We ran harmonic transition-state theory on rev-vdW-DF2 on the reaction CH3C* + O* → CH2C* + OH* on W(110) (remark: this method missed its lab check on barriers) and found that its log10 of the forward rate constant in s⁻¹ (200 °C, per site at unit coverages) is -4.5, its log10 of the forward rate constant in s⁻¹ (300 °C, per site at unit coverages) is -1.6, its log10 of the forward rate constant in s⁻¹ (400 °C, per site at unit coverages) is 0.5 and its log10 of the backward rate constant in s⁻¹ (300 °C, per site at unit coverages) is 9.6.
When dissociative electron attachment to gas-phase TiCl(NH₂)₃ producing TiCl(NH₂)₂⁻ and NH₂ is calculated with PBE0-D3(BJ)//ωB97X-D3(BJ) (remark: not checked against measurements; a ground state's spin is unsure), the thermochemical threshold energy at 0 K is 2.93 eV.
When gaseous MoCl3(OMe) (name: trichloro(methoxo)molybdenum) is calculated with r²SCAN-D4//ωB97X-D3(BJ) (remark: not checked against measurements), the vertical ionization energy is 8.07 eV, the adiabatic ionization energy is 7.84 eV, the vertical electron affinity is 1.14 eV, the adiabatic electron affinity is 2.16 eV and the anion vertical detachment energy is 2.91 eV.
We ran PBEsol on r²SCAN geometries on the point defect Si(Nb) in Nb₂N in P-31m, #162 (remark: not checked against measurements) and found that its solution energy (against bulk Si and bulk Nb) is 2.51 eV.
When surface decomposition of Al(C₂H₅)I* to Al(C₂H₅)* + I* on the Al termination of θ-CuAl₂(001) is calculated with rev-vdW-DF2 (remark: this method puts whole depositions too far uphill), the reaction energy (each species adsorbed separately) is 0.16 eV.
When dissociative electron capture by gaseous WH₂Cl₃ to give WHCl₃⁻ and atomic hydrogen is calculated with B2GP-PLYP-D3(BJ)//ωB97X-D3(BJ) (remark: not checked against measurements; a structure keeps a stray imaginary mode), the thermochemical threshold energy at 0 K is 0.38 eV.
We ran DD-r²SCAN on the point defect Ti(Ga) in GaP (charge-state-specific ground-state geometry) (remark: not checked against measurements) and found that its lowest principal value of the elastic dipole (positive if it expands the crystal) (charge 0) is 2.9 eV, its middle principal value of the elastic dipole (positive if it expands the crystal) (charge 0) is 2.9 eV and its highest principal value of the elastic dipole (positive if it expands the crystal) (charge 0) is 4.8 eV.
When O-doped wurtzite AlN with O on 6.25% of anion sites and charge-compensating vacancies on 2.08% of cation sites ((0001) thin film biaxially strained by +2%, Al₄₇N₄₅O₃ simulation cell) is calculated with GGA-PBEsol (remark: the same calculation in r2SCAN+rVV10 missed its lab check), the electromechanical coupling kt² is 13.2 %.
We ran PBE0-D3(BJ)//ωB97X-D3(BJ) on gaseous FeH(CO)4 (name: tetracarbonylhydridoiron) (remark: not checked against measurements) and found that its vertical ionization energy is 8.39 eV and its adiabatic ionization energy is 8.10 eV.
We ran optB88-vdW//r²SCAN+rVV10 on the reaction O-H* + HfCl4 → O-HfCl3* + HCl on hydroxylated (0001) surface of hexagonal La₂O₃ with 10.0 OH groups per nm² (1.20 nm² surface unit cell) (remark: r2SCAN+rVV10 missed its lab check on barriers; a higher saddle may lie on the way; includes a rearrangement of the surface; other bonds change too; the saddle may be that of another motion; the slab has a lower form; the surface has many forms, and lower ones may exist) and found that its activation barrier (from the adsorbed state) is 1.33 eV.
When GaBr₃ on the bare copper (111) surface (coverage 1.14 per nm², reacted: split into GaBr (on Cu) and 2 × Br (on Cu), 2 Br-Ga bonds opened) is calculated with rev-vdW-DF2 (remark: the same calculation in r2SCAN+rVV10 missed its lab check; counts from the monomer, though the vapour can be largely dimers; other products may be lower), the reactive adsorption energy from the gas (negative if exothermic) is -2.47 eV.
When the gas-phase dissociation S(OH)(OEt) → S(OEt) + OH is calculated with ωB97M-V//ωB97X-D3(BJ) (remark: not checked against measurements), the bond dissociation energy at 0 K is 3.14 eV.
When an O atom (bonded to C, and to Ti of the surface; O-C 1.17 Å, O-surface Ti 2.46 Å; one of 3 alike) of intact adsorbed Mo(CO)6 on bare TiN(100) (coverage 0.86 per nm²) is calculated with r²SCAN on r²SCAN+rVV10 geometries, the Bader charge of O (ground state) is -1.23 e, the Bader charge of O (with the core hole, counting its charge) is -0.79 e, the adsorbate's gain of Bader electrons with the core hole (which overstates the charge transfer) is 0.82 and the range of the initial-state O 1s shifts over the like atoms (highest less lowest) is 0.15 eV.
We ran LAK on r²SCAN geometries on a Ga atom (bonded to 4 O; 3.28 Å from the defect) at interstitial H (charge +1; as a hydroxyl; nearest metals Ga at 2.2 Å, Ga at 2.5 Å, Ga at 2.7 Å, In at 2.8 Å and Ga at 3.3 Å) in In-Ga-Zn oxide (amorphous, 2:2:1 metal atomic ratio) (remark: such values missed their lab check; a learned potential made the glass) and found that its quadrupole coupling C_Q of ⁷¹Ga is -12.4 MHz.
We ran a collision-limit estimate on r²SCAN-D4//PBE0-D3(BJ) on the gas-phase reaction GaHCl2 → GaCl2 + H (remark: not checked against measurements) and found that its log10 of an upper bound on the high-pressure rate constant in s⁻¹ (200 °C) is -17.9, its log10 of an upper bound on the high-pressure rate constant in s⁻¹ (300 °C) is -11.9 and its log10 of an upper bound on the high-pressure rate constant in s⁻¹ (400 °C) is -7.7.
We ran LDA + Kubo-Greenwood on PBEsol geometries on C atoms dispersed at random in the lattice interstices of Ta in Im-3m, #229 (concentration of 6.0 per 100 host sites, no thermal vibrations, isotropic average) (remark: not checked against measurements) and found that its residual resistivity is 29.2 μΩ cm and its residual resistivity per defect concentration is 4.9 μΩ cm per % of sites.